First-principles data

Hf4ZrSe8Te2 [Cm]
functional: HSE06+D3(BJ)
calculated band gap: 0.4 eV

Sr4CaO5 [I4/m], (110) face, d_slab = 11.3 Å
functional: r2SCAN+D4
surface energy: 1.1 J/m²

Ba5Cd6 [P-6m2]
functional: PBEsol
energy of formation: -0.3 eV per atom

TaW5Mo2 [Pbam], neutral missing tantalum atom, 32-atom host supercell
functional: r2SCAN
density of states within about 0.4 eV of the Fermi level: 0.541 states/eV per atom

Mg14InGa [P4/mmm], neutral interstitial nitrogen, 64-atom supercell, referenced to the pure elements
functional: r2SCAN+SOC
remark: doubtful: it includes the strain energy of another functional's geometry
defect formation energy: -1.5 eV

Pt14BiSi20 [Pm], middle dopant pair
functional: r2SCAN
density of states within about 0.4 eV of the Fermi level: 0.284 states/eV per atom

Cd4S3Te [P-4m2], antimony substitutional on sulfur (site 2 of 2), 1-in-12 replacement
functional: r2SCAN
remark: doubtful
net spin moment of the cell: 0.333 μB
largest spin moment on one atom: 0.137 μB

MoSi2-type Ti2Pd [I4/mmm], Bi substituting for Pd, 1 in 9
functional: N12
remark: doubtful: it includes the strain energy of another functional's geometry
substitution energy: 1.4 eV

Ge6S3Se2Te [Cm]
functional: r2SCAN
remark: doubtful: it relaxed to a cell whose proportions differ from the given one's by over 8%
energy of formation: -0.2 eV per atom

InCdTiCl6 [P312], neutral missing chlorine atom, 27-atom supercell, referenced to the pure elements
functional: PBEsol
defect formation energy: 2.9 eV

Mg5In6Al [Immm], (001) face, d_slab = 13.6 Å
functional: r2SCAN
density of states within about 0.2 eV of the Fermi level: 0.418 states/eV per atom

Pb3SnSe2Te2 [P1], arsenic substitutional on tellurium (next to 4 Pb and 2 Sn), 1-in-8 replacement
functional: PBEsol
substitution energy: 0.9 eV

Li2TlAsI6 [R-3], (10-10) face, d_slab = 8.3 Å
functional: r2SCAN
ionization potential: 6.4 eV

CoPtCu [I4mm], (110) face, d_slab = 11.3 Å
functional: HSE06
calculated band gap: 0.0 eV

CsScS2 [R-3m], neutral scandium self-interstitial, 28-atom supercell, referenced to the pure elements
functional: HSE06
remark: doubtful: it includes the strain energy of another functional's geometry
defect formation energy: 2.4 eV

Tl2HgBr4 [C2/m]
functional: TASK
calculated smallest direct gap: 2.956 eV

YNiGe2 [Cmcm]
functional: LDA
calculated band gap: 0.0 eV

FeCo4Ni7 [P-1], (001) surface, 18.0 Å film
functional: HSE03
remark: doubtful: it includes the strain energy of another functional's geometry
surface energy: 1.6 J/m²

Al2BNAs2 [Cm]
functional: r2SCAN
volume: 15 Å³ per atom

Sc2ZrAlC [P4/mmm], boron substitutional on carbon, 1-in-6 replacement
functional: HSE06
substitution energy: 1.3 eV

melanothallite (Cu2OCl2), sulfur substitutional on oxygen, 1-in-6 replacement
functional: r2SCAN
lattice constant a: 7.590 Å
lattice constant b: 9.818 Å
lattice constant c: 10.06 Å
mean distance from the doped site to its 4 nearest neighbours: 2.202 Å
change in volume per atom: 5.446 %

AgCuFe2O4 [P-6m2], gold substitutional on silver, 1-in-4 replacement
functional: PBEsol
remark: doubtful: it relaxed to a cell whose proportions differ from the given one's by over 8%
density of states within about 0.4 eV of the Fermi level: 0.643 states/eV per atom
spin polarisation near the Fermi level: -83.13 %
net spin moment of the cell: 8.226 μB
largest spin moment on one atom: 0.993 μB

A15 Nb3In
functional: PBEsol
density of states within about 0.4 eV of the Fermi level: 1.313 states/eV per atom

SrPF [Cmcm]
functional: PBEsol+D3(BJ)
calculated band gap: 0.0 eV